Calculated properties

monoclinic HfO2 (space group P21/c), Al on Hf's site next to interstitial F, charge -1, spin 1/2, about C1 symmetry, nucleus: Hf with 8 O at 2.04 to 2.33 Å, 2.22 Å from the atom with the most spin / hybrid DFT (HSE06) (remark: this charge is never the stable one) / Voronoi atomic spin population ρ -0.013 electrons / s-projected spin magnetization within the atom's PAW sphere -0.001 electrons / Np↑ − Np↓ in the atom's PAW sphere -0.001 electrons / integrated d spin density inside the atomic PAW sphere -0.013 electrons
4H-SiC, interstitial Ni, 4H polytype, charge +2, spin 1, about C3v symmetry, nucleus: Si with 4 C at 1.87 to 1.93 Å, 3.78 Å from the atom with the most spin, mean of 3 alike / PBEsol on HSE06 geometries / Voronoi atomic spin population ρ 0.013 electrons
Si-I, complex formed by Ga on a lattice site and Zn on a lattice site, charge 0, spin 1/2, about Cs symmetry, nucleus: Si with 3 Si at 2.32 to 2.36 Å and 1 Zn at 2.39 Å, with the most spin, mean of 2 alike / r²SCAN on HSE06 geometries (remark: probably depends on the cell's size) / Voronoi atomic spin population ρ 0.105 electrons
alpha-quartz SiO2 (space group P3_221, No. 154), complex formed by a substitutional Ge impurity at the Si site and interstitial F, charge 0, spin 1/2, about C1 symmetry, nucleus: Si with 4 O at 1.60 to 1.63 Å, 2.93 Å from the atom with the most spin / hybrid DFT (HSE06) (remark: HSE06, which gave the structure, may spread the hole too far) / Voronoi atomic spin population ρ -0.001 electrons
beta-Si3N4, complex formed by a substitutional C impurity at the Si site and a N monovacancy, charge 0, spin 1/2, on the N site with 3 Si at a mean 1.73 Å, about Cs symmetry, nucleus: Si with 4 N at 1.73 to 1.74 Å, 5.17 Å from the atom with the most spin, mean of 2 alike / PBEsol on HSE06 geometries / Voronoi atomic spin population ρ 0.002 electrons
InGaZnO4 (space group P2/m), W on In's site next to a vacancy of In, Ga and Zn ordered in rows, charge +2, spin 1, on the In site with 6 O at a mean 2.19 Å and the In site with 6 O at a mean 2.19 Å, about C2 symmetry, nucleus: W with 6 O at 1.80 to 2.07 Å, part of the defect, 5.2 Å from the atom with the most spin / hybrid DFT (HSE06) / Voronoi atomic spin population ρ 0.000 electrons
HfZrO4 (space group Pc), F on O's site next to a vacancy of O, polar orthorhombic phase, Hf and Zr in alternate (001) planes, charge 0, spin 1/2, on the O site with 2 Hf and 1 Zr at a mean 2.11 Å and the O site with 2 Hf and 2 Zr at a mean 2.19 Å, about C1 symmetry, nucleus: Zr with 7 O at 2.03 to 2.30 Å, 3.56 Å from the atom with the most spin / PBEsol on HSE06 geometries / Voronoi atomic spin population ρ 0.007 electrons
zircon-type HfSiO4, substitutional B impurity at the Si site, charge +1, spin 1, about C2v symmetry, nucleus: Si with 4 O at 1.62 to 1.63 Å, 3.53 Å from the atom with the most spin, mean of 2 alike / DD-PBE0 on HSE06 geometries (remark: a lower, rearranged state exists) / Voronoi atomic spin population ρ -0.001 electrons